With r2SCAN+rVV10, we obtain for Ru4 adsorbed on single-layer 1T-HfS<sub>2</sub> (lowest-energy structure lying parallel to the surface) (remark: the flat form isn't level) a minimum Ru-Ru interatomic distance in the cluster of 2.40 Å, a nearest-neighbour distance to surface S of 2.30 Å, a net atomic charge summed over the cluster, Bader method of 0.34 e, a Σm_Hirshfeld over the cluster atoms (spin only) of 3.3 μB and a cluster–substrate binding energy excluding the relaxation of the detached cluster (positive = bound) of 11.18 eV.

Calculations on Ru_6 on clean MgO(100) (lowest-energy 3D or upright configuration) with r2SCAN+rVV10 yield a minimum Ru-Ru interatomic distance in the cluster of 2.29 Å, a nearest-neighbour distance to surface O of 2.19 Å, a net atomic charge summed over the cluster, Bader method of -0.48 e, a Σm_Hirshfeld over the cluster atoms (spin only) of 3.5 μB and a cluster–substrate binding energy excluding the relaxation of the detached cluster (positive = bound) of 5.10 eV.

Calculations on Ru5 adsorbed on single-layer 1T-SnS<sub>2</sub> (lowest-energy 3D or upright configuration) with r2SCAN+rVV10 yield a minimum Ru-Ru interatomic distance in the cluster of 2.43 Å, a nearest-neighbour distance to surface S of 2.19 Å, a net atomic charge summed over the cluster, Bader method of 1.14 e, a Σm_Hirshfeld over the cluster atoms (spin only) of 2.2 μB and a cluster–substrate binding energy excluding the relaxation of the detached cluster (positive = bound) of 10.61 eV.

Calculations on Ru_6 on TiN(111):O, with O in all sites of the next N layer (lowest-energy 3D or upright configuration) with r2SCAN+rVV10 (remark: an idealized termination) yield a minimum Ru-Ru interatomic distance in the cluster of 2.23 Å, a nearest-neighbour distance to surface O of 2.06 Å, a net atomic charge summed over the cluster, Bader method of 1.57 e, a Σm_Hirshfeld over the cluster atoms (spin only) of 0.1 μB and a cluster–substrate binding energy excluding the relaxation of the detached cluster (positive = bound) of 5.47 eV.

Calculations on Ru_6 on clean NiAl(110) (lowest-energy structure lying parallel to the surface) with r2SCAN+rVV10 yield a minimum Ru-Ru interatomic distance in the cluster of 2.38 Å, a nearest-neighbour distance to surface Ni of 2.42 Å, a net atomic charge summed over the cluster, Bader method of -3.04 e, a Σm_Hirshfeld over the cluster atoms (spin only) of 0.0 μB and a cluster–substrate binding energy excluding the relaxation of the detached cluster (positive = bound) of 15.03 eV.

Calculations on Ru_2 on Si(111) terminated with 1 ML CH<sub>3</sub>, counted as one CH<sub>3</sub> per top Si atom (lowest-energy 3D or upright configuration) with r2SCAN+rVV10 (remark: may include a change of the surface itself) yield a minimum Ru-Ru interatomic distance in the cluster of 2.24 Å, a nearest-neighbour distance to surface H of 2.25 Å, a net atomic charge summed over the cluster, Bader method of 0.01 e, a Σm_Hirshfeld over the cluster atoms (spin only) of 5.9 μB and a cluster–substrate binding energy excluding the relaxation of the detached cluster (positive = bound) of 0.54 eV.

With PBEsol, we obtain for Ru_5 on clean RuAl(110) (lowest-energy 3D or upright configuration) a minimum Ru-Ru interatomic distance in the cluster of 2.37 Å, a nearest-neighbour distance to surface Ru of 2.40 Å, a net atomic charge summed over the cluster, Bader method of -1.68 e, a Σm_Hirshfeld over the cluster atoms (spin only) of 0.0 μB and a cluster–substrate binding energy excluding the relaxation of the detached cluster (positive = bound) of 14.14 eV.

Calculations on Ru2 cluster on Co(0001) (lowest-energy structure lying parallel to the surface) with RPBE yield a minimum Ru-Ru interatomic distance in the cluster of 2.52 Å, a nearest-neighbour distance to surface Co of 2.38 Å, a net atomic charge summed over the cluster, Bader method of -0.23 e, a Σm_Hirshfeld over the cluster atoms (spin only) of 3.5 μB and a cluster–substrate binding energy excluding the relaxation of the detached cluster (positive = bound) of 6.07 eV.

Calculations on a 3-atom Ru cluster on θ-TaN(0001) with a full layer of NH in the sites of the next N (lowest-energy 3D or upright configuration) with PBEsol (remark: an idealized termination) yield a minimum Ru-Ru interatomic distance in the cluster of 2.29 Å, a nearest-neighbour distance to surface N of 2.02 Å, a net atomic charge summed over the cluster, Bader method of 0.56 e, a Σm_Hirshfeld over the cluster atoms (spin only) of 0.9 μB and a cluster–substrate binding energy excluding the relaxation of the detached cluster (positive = bound) of 4.43 eV.